At the r²SCAN level, Ag6AlZn [P4/mmm, no. 123] shows a DOS at the Fermi level of 0.28 per eV per atom.
At the r²SCAN level, Ni6PtSc12 [Im-3, no. 204] shows a density of states at the Fermi level with spin-orbit coupling of 0.92 per eV per atom and a cohesive energy per atom with spin-orbit coupling (SOC) of 4.67 eV atom⁻¹.